Simulation summary

compound	space group	theory	remark	density of states within about 0.4 eV of the Fermi level [states/eV per atom]
In₆IrGe₂O₈	Fm3̄m	PBE	doubtful	0.123